DFT results

Q: What does r²SCAN give for the recoil ejection of O from the surface of clean wurtzite ZnO(10-10) surface (1.34 nm² cell at 0 K, topmost O with 3 O-Zn bonds to the surface, kick at 25° from the outward normal and a random open azimuth)?
A: The mean O-Zn bond length between it and the substrate before the kick is 1.89 Å, the QTAIM charge of the kicked O atom prior to the kick is -1.22 e and the average QTAIM charge of the Zn atoms directly bonded to it before the impulse is 1.25 e.